Computed values

Formula & Space group & Theory & Formation energy per atom [eV per atom] \\
\hline
tetragonal La-Sn compound LaSn & P4/mmm, tetragonal & GGA-PBE & -0.70 \\
tetragonal thallium manganese selenide (TlMnSe2) & I-4m2, tetragonal & r²SCAN & -0.57 \\
trigonal lithium aluminum fluoride (LiAlF4) & P3121, trigonal & r2SCAN+rVV10 & -3.54 \\
cubic Rb-Au compound RbAu2 & Fd-3m, cubic & r²SCAN & -0.23 \\